Relaxed structures from a DFT study of an ordered monolayer of the carboxylic acid C8H8O2 (R-COOH → RCOO* + H*, R = benzyl, H* on a surface anion) on bare rutile TiO2(110)

They can include metastable forms, forms that only their symmetry keeps from distorting, and reference structures, such as a clean host or a free molecule. Many lattices were held, and may come from another functional. Learned potentials proposed many of the starting structures, and made any amorphous part.

A slab (16 C, 20 H, 30 O and 12 Ti atoms), relaxed in rev-vdW-DF2 with the first 18 atoms held:
78
Lattice="4.7614 3.4867 0 -3.8299 5.23 0 0 0 36" pbc="T T F"
H -3.136 5.734 1
H -0.756 7.477 1
H -0.01 4.998 1.433
H 2.371 6.741 1.433
O -1.346 6.812 1.391
O 1.035 8.555 1.391
O -1.915 2.615 2.001
O 0.466 4.358 2.001
Ti 0 0 3.27
Ti 2.381 1.743 3.27
O 0.441 1.895 3.27
Ti -0.725 3.487 3.27
O 2.821 3.639 3.27
O -1.89 5.078 3.27
Ti 1.656 5.23 3.27
O 0.491 6.821 3.27
O -1.915 2.615 4.538
O 0.466 4.358 4.538
O -3.799 5.222 5.31
O -1.431 6.953 5.311
Ti -1.894 2.601 6.544
O 2.426 4.198 6.53
Ti -0.235 7.834 6.542
O 0.04 2.452 6.555
O -1.458 4.496 6.58
Ti -2.616 6.09 6.558
O 0.928 6.244 6.553
Ti 0.488 4.349 6.65
O -1.425 6.984 7.865
O 0.934 8.703 7.87
O 2.849 6.049 8.537
O 0.521 4.354 8.558
O 0.454 1.886 9.776
O -1.849 5.05 9.757
Ti -3.824 5.224 9.815
Ti -1.444 6.952 9.803
Ti -0.767 3.429 9.869
Ti 1.694 5.256 9.863
O 0.503 6.801 9.906
O 2.852 3.602 9.972
O -1.878 2.599 11.072
O 0.472 4.324 11.17
O -3.474 5.342 11.821
O -1.676 6.705 11.839
H 0.766 3.986 12.041
C -2.441 5.843 12.396
H 2.612 5.516 12.634
H -1.284 4.486 13.421
O 2.147 5.24 13.483
H 3.252 2.401 13.661
C -2.055 5.232 13.714
H -2.913 4.642 14.065
O -0.652 2.397 14.397
C 2.943 5.522 14.539
C -0.754 7.239 14.665
C -1.489 6.062 14.842
H 4.184 3.585 15.637
H 1.381 6.182 15.747
C 3.599 2.675 15.779
H 1.578 4.46 15.754
C 2.16 5.397 15.82
C -1.664 5.568 16.144
H -2.219 4.64 16.301
H 0.068 2.546 16.532
C -0.427 7.42 17.074
C 2.835 5.499 17.168
C -1.145 6.237 17.25
C -0.583 2.344 17.383
H -0.009 7.958 17.929
H 0.98 4.964 18.129
C 2.026 5.234 18.287
H -1.307 5.826 18.25
C -0.071 2.396 18.685
H 0.982 2.642 18.832
C 2.534 5.297 19.582
C -0.884 2.136 19.787
H 1.879 5.083 20.431
H -0.473 2.181 20.799

A slab (16 C, 20 H, 30 O and 12 Ti atoms), relaxed in rev-vdW-DF2 with the first 18 atoms held:
78
Lattice="-6.2106 3.4867 0 -4.7614 -3.4867 0 0 0 36" pbc="T T F"
H -10.278 0.504 1
H -7.898 2.247 1
H -7.152 -0.232 1.433
H -4.771 1.511 1.433
O -8.488 1.582 1.391
O -6.107 3.325 1.391
O -6.676 -0.872 2.001
O -4.296 0.872 2.001
Ti -2.381 -1.743 3.27
O -4.321 -1.591 3.27
O -9.032 -0.152 3.27
Ti -5.486 0 3.27
Ti 0 0 3.27
O -1.94 0.152 3.27
O -6.651 1.591 3.27
Ti -3.105 1.743 3.27
O -6.676 -0.872 4.538
O -4.296 0.872 4.538
O -8.57 1.726 5.311
O -6.179 3.468 5.31
O -4.717 -1.04 6.542
Ti -6.646 -0.883 6.544
O -2.334 0.708 6.539
Ti -7.384 2.603 6.538
O -8.592 -0.73 6.569
Ti -9.755 0.846 6.562
Ti -4.275 0.854 6.649
O -6.217 1.005 6.564
O -8.563 1.737 7.872
O -6.204 3.482 7.867
O -6.636 -0.904 8.539
O -4.267 0.847 8.551
Ti -7.842 -1.706 9.787
Ti -2.398 -1.745 9.809
O -4.291 -1.587 9.797
O -9.008 -0.194 9.767
Ti -6.209 3.438 9.809
Ti -5.524 -0.073 9.946
O -1.922 0.104 9.944
O -6.628 1.572 9.902
O -6.656 -0.926 11.077
O -4.263 0.859 11.171
O -10.679 0.157 11.777
O -8.803 1.412 11.884
H -3.86 0.515 11.999
C -9.651 0.617 12.405
H -6.698 -1.782 12.569
O -2.421 1.215 13.303
H -9.109 -1.004 13.525
H -6.857 0.934 13.642
C -9.491 0.01 13.772
H -10.508 -0.148 14.147
C -6.557 -2.088 14.493
O -5.495 -1.485 14.583
C -7.294 0.984 14.643
C -8.628 0.611 14.844
H -3.608 0.608 15.297
H -2.173 -0.338 15.564
C -2.553 0.703 15.595
H -5.47 1.645 15.578
C -6.519 1.395 15.731
C -9.157 0.676 16.144
H -10.191 0.373 16.306
H -5.166 -1.572 16.913
C -2.44 1.214 17.012
C -7.06 1.475 17.016
C -8.392 1.117 17.221
H -4.471 0.632 17.443
C -6.03 -1.734 17.556
C -3.553 1.059 17.85
H -6.445 1.816 17.853
H -8.832 1.168 18.221
C -5.97 -1.384 18.907
C -3.503 1.434 19.193
H -5.039 -0.981 19.314
C -7.085 -1.536 19.732
H -4.391 1.319 19.822
H -7.036 -1.253 20.786

A slab (16 C, 20 H, 30 O and 12 Ti atoms), relaxed in rev-vdW-DF2 with the first 18 atoms held:
78
Lattice="-6.2106 3.4867 0 -4.7614 -3.4867 0 0 0 36" pbc="T T F"
H -10.278 0.504 1
H -7.898 2.247 1
H -7.152 -0.232 1.433
H -4.771 1.511 1.433
O -8.488 1.582 1.391
O -6.107 3.325 1.391
O -6.676 -0.872 2.001
O -4.296 0.872 2.001
Ti -2.381 -1.743 3.27
O -4.321 -1.591 3.27
O -9.032 -0.152 3.27
Ti -5.486 0 3.27
Ti 0 0 3.27
O -1.94 0.152 3.27
O -6.651 1.591 3.27
Ti -3.105 1.743 3.27
O -6.676 -0.872 4.538
O -4.296 0.872 4.538
O -8.571 1.74 5.325
O -6.182 3.464 5.321
O -4.719 -1.036 6.544
Ti -6.663 -0.883 6.542
O -2.337 0.705 6.538
O -8.596 -0.725 6.554
Ti -9.769 0.859 6.558
O -6.225 1.01 6.567
Ti -7.37 2.608 6.556
Ti -4.272 0.86 6.653
O -4.763 -3.453 7.891
O -8.552 1.706 7.896
O -6.669 -0.922 8.521
O -4.267 0.87 8.533
Ti -5.541 -0.029 9.809
O -6.576 1.61 9.822
Ti -8.57 1.713 9.789
Ti -4.76 -3.474 9.859
Ti -7.816 -1.739 9.911
O -4.247 -1.566 9.855
O -9.046 -0.199 9.909
O -1.958 0.103 9.918
O -6.653 -0.872 11.026
O -4.301 0.822 11.168
O -4.804 -3.247 11.867
H -4.092 0.145 11.863
O -8.207 1.544 11.891
H -9.6 -0.22 12.433
C -5.222 -2.318 12.734
H -2.25 0.036 12.935
C -8.024 0.771 12.858
O -4.569 -1.292 12.972
O -8.807 -0.267 13.073
H -6.054 0.349 13.33
H -7.144 -1.744 13.394
C -1.741 0.853 13.462
H -6.544 1.99 13.718
C -6.87 0.943 13.798
H -3.554 -0.405 14.915
C -1.596 0.481 14.927
H -4.381 -2.204 15.265
H -8.951 -0.31 15.285
C -6.965 0.537 15.26
C -2.681 -0.167 15.526
H -4.978 1.301 15.606
C -5.24 -2.707 15.71
C -8.06 -0.086 15.865
C -5.848 0.821 16.057
C -2.657 -0.499 16.878
C -5.218 -3.046 17.064
C -8.034 -0.417 17.22
H -3.518 -0.995 17.322
C -5.825 0.494 17.412
H -4.332 -2.822 17.661
H -8.903 -0.903 17.664
C -1.544 -0.194 17.656
C -6.92 -0.131 18.003
H -4.938 0.717 18.007
H -1.519 -0.463 18.715
H -6.9 -0.403 19.061

A slab (16 C, 20 H, 30 O and 12 Ti atoms), relaxed in rev-vdW-DF2 with the first 18 atoms held:
78
Lattice="4.7614 3.4867 0 -3.8299 5.23 0 0 0 36" pbc="T T F"
H -3.136 5.734 1
H -0.756 7.477 1
H -0.01 4.998 1.433
H 2.371 6.741 1.433
O -1.346 6.812 1.391
O 1.035 8.555 1.391
O -1.915 2.615 2.001
O 0.466 4.358 2.001
Ti 0 0 3.27
Ti 2.381 1.743 3.27
O 0.441 1.895 3.27
Ti -0.725 3.487 3.27
O 2.821 3.639 3.27
O -1.89 5.078 3.27
Ti 1.656 5.23 3.27
O 0.491 6.821 3.27
O -1.915 2.615 4.538
O 0.466 4.358 4.538
O -3.801 5.224 5.307
O -1.432 6.957 5.307
O 2.425 4.199 6.535
O 0.925 6.244 6.55
Ti -0.237 7.836 6.533
O 0.039 2.452 6.556
Ti -1.903 2.601 6.559
Ti 0.48 4.345 6.644
O -1.459 4.498 6.573
Ti -2.619 6.092 6.558
O -1.422 6.979 7.858
O 0.94 8.7 7.867
O 2.844 6.065 8.542
O 0.51 4.357 8.554
O 0.451 1.89 9.772
O -1.856 5.057 9.771
Ti -3.794 5.229 9.804
Ti 1.684 5.227 9.847
Ti -1.424 6.969 9.792
Ti -0.771 3.422 9.907
O 2.86 3.616 9.939
O 0.507 6.818 9.922
O 0.475 4.326 11.136
O 2.859 6.08 11.094
O -1.675 6.781 11.806
O -3.476 5.411 11.865
H 0.602 4.311 12.145
C -2.517 6.039 12.429
H 2.385 5.996 12.625
H 3.623 3.559 13.599
O 2.243 6.172 13.621
O 0.755 4.452 13.719
H -1.598 4.929 13.91
C -2.215 5.852 13.892
H -1.532 6.662 14.181
C 1.374 5.391 14.251
C 3.955 3.64 14.637
C 0.529 0.457 14.923
H 2.028 3.118 15.451
H 0.542 6.765 15.524
H -0.313 3.463 15.624
C 3.061 3.375 15.682
C 1.188 5.876 15.661
H 2.145 6.308 15.983
C -2.904 5.756 16.269
H -1.869 6.009 16.511
C -0.164 3.891 16.619
C 0.586 5.06 16.774
C 3.475 3.399 17.014
C 0.038 0.243 17.303
H -1.306 2.358 17.605
C -0.732 3.273 17.737
H 2.763 3.169 17.812
C 0.744 5.584 18.071
H 1.318 6.502 18.202
H 0.387 0.293 18.339
C -0.572 3.799 19.017
C 0.176 4.966 19.182
H -1.027 3.301 19.877
H 0.319 5.399 20.176

A slab (16 C, 22 H, 43 O and 18 Ti atoms), relaxed in rev-vdW-DF2 with the first 27 atoms held:
99
Lattice="-8.5913 1.7433 0 1.4492 -6.9734 0 0 0 36" pbc="T T F"
H -6.449 -4.726 1
H -4.068 -2.983 1
H -1.687 -1.239 1
H -3.322 -5.462 1.433
H -0.941 -3.719 1.433
O -4.658 -3.648 1.391
O -2.277 -1.905 1.391
H -7.152 -0.232 1.433
O -8.488 1.582 1.391
O -0.466 -4.358 2.001
O -6.676 -0.872 2.001
O -4.296 0.872 2.001
O -5.202 -5.382 3.27
Ti -1.656 -5.23 3.27
O -2.821 -3.639 3.27
Ti -4.761 -3.487 3.27
Ti 0.725 -3.487 3.27
O -6.701 -3.335 3.27
O -0.441 -1.895 3.27
Ti -2.381 -1.743 3.27
O -4.321 -1.591 3.27
Ti -5.486 0 3.27
Ti 0 0 3.27
O -1.94 0.152 3.27
O -0.466 -4.358 4.538
O -6.676 -0.872 4.538
O -4.296 0.872 4.538
O -4.731 -3.506 5.308
O -2.349 -1.768 5.312
O -8.56 1.716 5.309
O -0.886 -6.273 6.517
O -7.098 -2.783 6.524
Ti -3.541 -2.644 6.541
O -4.712 -1.036 6.526
Ti -1.164 -0.882 6.543
Ti -5.925 -4.378 6.556
Ti -0.435 -4.373 6.592
O -2.387 -4.222 6.572
O -0.005 -2.482 6.584
Ti -6.647 -0.893 6.614
Ti -4.271 0.844 6.58
O -6.211 1.01 6.576
O -7.135 -5.227 7.862
O -4.757 -3.476 7.86
O -2.37 -1.74 7.884
O -0.427 -4.442 8.536
O -6.611 -0.927 8.537
O -4.224 0.815 8.539
O -5.141 -5.427 9.752
Ti -1.621 -5.292 9.755
O -2.802 -3.703 9.829
Ti -4.719 -3.516 9.8
O -6.695 -3.368 9.816
O -0.379 -1.922 9.804
Ti -2.336 -1.794 9.806
Ti -8.541 1.689 9.806
Ti -7.754 -1.766 9.906
O -4.261 -1.643 9.949
Ti -5.496 -0.048 9.952
O -1.886 0.107 9.986
O -6.65 -0.895 11.086
O -4.237 0.826 11.138
O -0.505 -4.299 11.153
H -1.031 -3.613 11.648
O -6.778 -5.119 11.841
O -4.971 -3.756 11.802
O -2.114 -2.076 11.833
H -3.74 0.296 11.901
C -5.847 -4.458 12.42
C -2.237 -1.347 12.898
O -2.992 -0.349 12.998
H -5.208 -1.867 13.309
H -0.422 -2.114 13.728
H -1.138 -4.504 13.802
C -5.75 -4.496 13.924
C -1.405 -1.776 14.096
H -4.679 -4.607 14.17
C -5.86 -1.972 14.178
H -6.291 -5.376 14.292
H -5.913 0.14 14.543
C -1.804 -4.225 14.625
C -6.271 -3.242 14.599
H -1.263 -0.886 14.727
C -2.056 -2.876 14.908
C -6.264 -0.837 14.877
H -3.596 0.701 15.173
C -2.36 -5.229 15.419
C -7.108 -3.351 15.715
H 1.15 -6.082 16.048
C -2.893 -2.554 15.985
C -7.089 -0.951 16
H -3.103 -1.503 16.209
C -7.517 -2.213 16.415
C -3.181 -4.898 16.501
H -7.404 -0.057 16.546
C -3.452 -3.556 16.779
H -3.612 -5.688 17.122
H 0.408 -4.058 17.275
H -4.104 -3.287 17.613

A slab (16 C, 22 H, 43 O and 18 Ti atoms), relaxed in rev-vdW-DF2 with the first 27 atoms held:
99
Lattice="7.142 5.2301 0 -3.8299 5.23 0 0 0 36" pbc="T T F"
H -3.136 5.734 1
H -0.756 7.477 1
H 1.625 9.221 1
H -0.01 4.998 1.433
H 2.371 6.741 1.433
O -1.346 6.812 1.391
H 4.751 8.485 1.433
O 1.035 8.555 1.391
O 3.415 10.299 1.391
O -1.915 2.615 2.001
O 0.466 4.358 2.001
O 2.846 6.102 2.001
Ti 0 0 3.27
Ti 2.381 1.743 3.27
O 0.441 1.895 3.27
Ti -0.725 3.487 3.27
Ti 4.761 3.487 3.27
O 2.821 3.639 3.27
O -1.89 5.078 3.27
Ti 1.656 5.23 3.27
O 5.202 5.382 3.27
O 0.491 6.821 3.27
Ti 4.037 6.973 3.27
O 2.871 8.565 3.27
O -1.915 2.615 4.538
O 0.466 4.358 4.538
O 2.846 6.102 4.538
O -3.805 5.212 5.312
O -1.418 6.958 5.318
O 0.957 8.697 5.317
O 0.055 2.451 6.528
O 2.421 4.187 6.533
O 4.805 5.931 6.536
Ti -2.617 6.085 6.531
Ti -0.225 7.839 6.546
Ti -1.89 2.595 6.629
Ti 0.487 4.345 6.586
O -1.454 4.501 6.563
Ti 2.866 6.083 6.608
O 0.922 6.242 6.569
O 3.304 7.983 6.58
Ti 2.149 9.575 6.559
O 4.763 3.489 7.874
O -3.806 5.232 7.861
O -1.438 6.97 7.904
O -1.84 2.57 8.53
O 0.499 4.325 8.538
O 2.87 6.036 8.533
O 2.912 8.521 9.745
Ti -0.63 3.476 9.806
Ti -3.803 5.192 9.788
O 5.243 5.371 9.83
Ti -1.403 6.922 9.798
Ti 4.006 6.893 9.849
Ti 0.967 8.69 9.811
O -1.868 5.038 9.892
O 0.53 6.807 9.888
O 0.468 1.844 9.953
O 2.87 3.59 9.969
Ti 1.704 5.21 10.002
O 0.488 4.301 11.091
O 2.888 6.108 11.082
O -1.917 2.619 11.158
H -2.347 3.255 11.767
O 3.154 10.13 11.844
O -1.305 6.815 11.928
O 1.275 8.865 11.869
H 0.994 3.507 12.211
C 2.215 9.5 12.453
C 2.199 2.133 13.003
H -0.81 4.549 13.043
H 3.794 5.499 13.043
O 1.338 3.104 13.116
H -1.359 2.288 13.938
C -1.232 4.438 14.044
C 2.285 9.482 13.964
C 3.764 5.231 14.102
H 0.078 6.966 14.144
H 2.638 8.471 14.247
H 1.776 6.008 14.323
C -1.012 6.951 14.317
H 3.088 10.173 14.27
C -1.541 3.175 14.552
C 4.837 4.569 14.707
C 2.613 5.528 14.834
C -1.434 5.586 14.82
H 2.583 2.492 15.063
C -2.066 3.043 15.84
C 4.741 4.23 16.067
C -1.976 5.451 16.105
C 2.518 5.187 16.183
H 4.835 7.282 16.234
H 1.746 8.942 16.549
C -2.289 4.185 16.612
H 1.607 5.409 16.746
H -2.147 6.344 16.714
C 3.595 4.54 16.801
H -2.705 4.094 17.619
H 3.536 4.263 17.856

A slab (16 C, 22 H, 43 O and 18 Ti atoms), relaxed in rev-vdW-DF2 with the first 27 atoms held:
99
Lattice="-8.5913 1.7433 0 1.4492 -6.9734 0 0 0 36" pbc="T T F"
H -6.449 -4.726 1
H -4.068 -2.983 1
H -1.687 -1.239 1
H -3.322 -5.462 1.433
H -0.941 -3.719 1.433
O -4.658 -3.648 1.391
O -2.277 -1.905 1.391
H -7.152 -0.232 1.433
O -8.488 1.582 1.391
O -0.466 -4.358 2.001
O -6.676 -0.872 2.001
O -4.296 0.872 2.001
O -5.202 -5.382 3.27
Ti -1.656 -5.23 3.27
O -2.821 -3.639 3.27
Ti -4.761 -3.487 3.27
Ti 0.725 -3.487 3.27
O -6.701 -3.335 3.27
O -0.441 -1.895 3.27
Ti -2.381 -1.743 3.27
O -4.321 -1.591 3.27
Ti -5.486 0 3.27
Ti 0 0 3.27
O -1.94 0.152 3.27
O -0.466 -4.358 4.538
O -6.676 -0.872 4.538
O -4.296 0.872 4.538
O -4.738 -3.492 5.305
O -2.36 -1.756 5.316
O -8.572 1.728 5.305
O -0.889 -6.259 6.54
Ti -5.927 -4.363 6.507
O -7.108 -2.779 6.547
O -4.721 -1.032 6.542
Ti -0.444 -4.356 6.587
O -2.396 -4.218 6.553
Ti -3.535 -2.62 6.581
O -0.009 -2.472 6.558
Ti -6.654 -0.878 6.613
Ti -1.184 -0.883 6.562
Ti -4.277 0.857 6.572
O -6.216 1.014 6.561
O -4.744 -3.498 7.852
O -2.368 -1.74 7.891
O -8.581 1.733 7.856
O -0.477 -4.352 8.542
O -6.652 -0.891 8.539
O -4.253 0.844 8.538
Ti -1.665 -5.238 9.734
O -5.178 -5.412 9.783
Ti -7.116 -5.228 9.762
Ti -4.748 -3.486 9.78
O -6.696 -3.335 9.763
O -2.804 -3.658 9.883
O -0.416 -1.904 9.895
Ti -2.358 -1.756 9.895
Ti -7.792 -1.704 9.902
O -4.309 -1.624 9.886
O -1.905 0.143 9.914
Ti -5.512 -0.024 9.958
O -6.656 -0.894 11.09
O -4.261 0.859 11.123
O -0.424 -4.426 11.161
H -0.03 -5.06 11.796
O -4.999 -3.709 11.792
O -6.888 -4.961 11.852
O -2.366 -1.778 11.861
H -3.753 0.464 11.968
C -5.915 -4.344 12.419
C -2.309 -1.058 12.927
O -2.944 0.021 13.081
H -5.204 -1.76 13.215
H -0.525 -2 13.608
H -1.339 -4.299 13.771
C -5.829 -4.333 13.925
C -5.876 -1.803 14.073
C -1.442 -1.582 14.053
H -4.763 -4.448 14.186
H -6.386 -5.188 14.325
H -5.888 0.325 14.333
C -6.333 -3.041 14.539
C -1.952 -3.994 14.624
H -1.182 -0.723 14.688
C -6.266 -0.627 14.709
C -2.139 -2.633 14.891
H -2.339 -6.016 15.236
C -2.516 -4.961 15.456
C -7.2 -3.078 15.637
C -7.113 -0.669 15.819
H 1.019 -5.783 16.003
C -2.936 -2.256 15.98
H -3.096 -1.194 16.19
C -7.588 -1.899 16.278
H -7.411 0.256 16.322
C -3.301 -4.578 16.548
C -3.521 -3.222 16.801
H 0.318 -3.686 17.128
H -3.743 -5.339 17.198
H -4.147 -2.912 17.641

A slab (8 C, 12 H, 28 O and 12 Ti atoms), relaxed in rev-vdW-DF2 with the first 18 atoms held:
60
Lattice="4.7614 3.4867 0 -3.8299 5.23 0 0 0 36" pbc="T T F"
H -3.136 5.734 1
H -0.756 7.477 1
H -0.01 4.998 1.433
H 2.371 6.741 1.433
O -1.346 6.812 1.391
O 1.035 8.555 1.391
O -1.915 2.615 2.001
O 0.466 4.358 2.001
Ti 0 0 3.27
Ti 2.381 1.743 3.27
O 0.441 1.895 3.27
Ti -0.725 3.487 3.27
O 2.821 3.639 3.27
O -1.89 5.078 3.27
Ti 1.656 5.23 3.27
O 0.491 6.821 3.27
O -1.915 2.615 4.538
O 0.466 4.358 4.538
O -3.817 5.215 5.314
O -1.419 6.965 5.313
O 0.044 2.454 6.534
Ti 0.487 4.345 6.545
Ti -2.613 6.093 6.537
O 2.419 4.193 6.562
O -1.454 4.506 6.554
O 0.914 6.241 6.581
Ti -0.234 7.834 6.554
Ti -1.891 2.609 6.679
O 2.369 1.741 7.88
O -3.794 5.224 7.869
O 0.461 4.311 8.54
O -1.863 2.61 8.555
O 2.857 3.648 9.803
Ti -3.806 5.2 9.787
Ti 1.626 5.162 9.842
O 0.5 6.782 9.76
Ti -1.42 6.952 9.806
Ti -0.633 3.497 9.932
O 0.45 1.857 9.967
O -1.871 5.081 9.954
O 0.505 4.363 11.072
O 2.819 6.105 11.171
O 0.753 8.393 11.829
O 2.641 2 11.87
H 2.45 6.629 11.909
C 3.573 2.657 12.439
H 0.275 1.554 13.075
H 0.031 3.914 13.735
C -0.479 1.824 13.816
C 3.518 2.864 13.939
C -0.615 3.161 14.197
H 2.662 2.306 14.343
C 3.432 4.328 14.349
H 0.614 7.647 14.348
C -1.576 3.535 15.141
C 2.475 4.712 15.299
H -1.677 4.582 15.439
H 1.807 3.958 15.725
C 2.358 6.045 15.701
H 1.611 6.319 16.45

A slab (8 C, 12 H, 28 O and 12 Ti atoms), relaxed in rev-vdW-DF2 with the first 18 atoms held:
60
Lattice="-6.2106 3.4867 0 -4.7614 -3.4867 0 0 0 36" pbc="T T F"
H -10.278 0.504 1
H -7.898 2.247 1
H -7.152 -0.232 1.433
H -4.771 1.511 1.433
O -8.488 1.582 1.391
O -6.107 3.325 1.391
O -6.676 -0.872 2.001
O -4.296 0.872 2.001
Ti -2.381 -1.743 3.27
O -4.321 -1.591 3.27
O -9.032 -0.152 3.27
Ti -5.486 0 3.27
Ti 0 0 3.27
O -1.94 0.152 3.27
O -6.651 1.591 3.27
Ti -3.105 1.743 3.27
O -6.676 -0.872 4.538
O -4.296 0.872 4.538
O -8.567 1.734 5.311
O -6.189 3.471 5.311
O -4.726 -1.038 6.548
Ti -6.656 -0.882 6.541
Ti -9.754 0.861 6.532
O -8.597 -0.729 6.564
O -2.332 0.711 6.552
O -6.223 1.012 6.569
Ti -7.377 2.608 6.556
Ti -4.276 0.859 6.683
O -10.95 -0.002 7.87
O -8.583 1.732 7.868
O -6.661 -0.883 8.544
O -4.268 0.846 8.561
Ti -2.388 -1.728 9.794
O -1.934 0.15 9.801
O -6.623 1.57 9.789
Ti -6.169 3.443 9.792
Ti -7.775 -1.727 9.895
O -4.293 -1.611 9.925
O -9.027 -0.153 9.927
Ti -5.531 -0.047 9.882
O -6.661 -0.874 11.08
O -4.279 0.865 11.178
O -8.309 1.932 11.836
O -6.455 3.246 11.845
H -4.585 1.284 12.008
C -7.391 2.593 12.424
H -6.46 0.072 13.435
C -7.383 2.589 13.939
C -5.814 0.624 14.128
H -2.069 -1.439 14.28
H -4.426 -1.008 14.335
H -1.242 0.149 14.275
C -6.132 1.944 14.486
C -4.671 0.011 14.646
C -5.283 2.639 15.354
C -3.847 0.703 15.538
H -10.281 0.186 15.624
C -4.149 2.021 15.885
H -2.965 0.219 15.963
H -8.258 -0.916 16.568

A slab (8 C, 12 H, 28 O and 12 Ti atoms), relaxed in rev-vdW-DF2 with the first 18 atoms held:
60
Lattice="4.7614 3.4867 0 -3.8299 5.23 0 0 0 36" pbc="T T F"
H -3.136 5.734 1
H -0.756 7.477 1
H -0.01 4.998 1.433
H 2.371 6.741 1.433
O -1.346 6.812 1.391
O 1.035 8.555 1.391
O -1.915 2.615 2.001
O 0.466 4.358 2.001
Ti 0 0 3.27
Ti 2.381 1.743 3.27
O 0.441 1.895 3.27
Ti -0.725 3.487 3.27
O 2.821 3.639 3.27
O -1.89 5.078 3.27
Ti 1.656 5.23 3.27
O 0.491 6.821 3.27
O -1.915 2.615 4.538
O 0.466 4.358 4.538
O -3.802 5.225 5.311
O -1.435 6.957 5.311
O 2.415 4.191 6.541
Ti 0.483 4.351 6.546
Ti -0.237 7.834 6.533
O 0.048 2.457 6.566
O -1.458 4.502 6.579
Ti -2.617 6.091 6.552
O 0.92 6.244 6.552
Ti -1.899 2.599 6.684
O -1.413 6.971 7.873
O 0.93 8.707 7.862
O 0.506 4.375 8.545
O 2.847 6.059 8.564
Ti 0.007 0.007 9.782
O 0.461 1.902 9.777
Ti -0.653 3.513 9.848
O -1.876 5.054 9.776
Ti -1.428 6.945 9.797
O 2.841 3.611 9.947
Ti 1.611 5.171 9.936
O 0.508 6.83 9.955
O 0.45 4.342 11.082
O -1.866 2.603 11.164
O 0.28 0.205 11.811
O -1.68 6.711 11.879
H 2.641 6.378 12.067
C -2.594 6.014 12.429
H 0.613 7.16 13.125
H 0.887 4.784 13.73
C 1.396 6.875 13.832
C -2.573 5.825 13.937
C 1.537 5.531 14.194
H 0.319 1.043 14.313
C -2.495 4.365 14.353
H -1.729 6.389 14.359
C 2.512 5.146 15.118
C -1.525 3.966 15.283
H 2.62 4.095 15.399
C -1.412 2.629 15.674
H -0.845 4.711 15.704
H -0.653 2.345 16.407
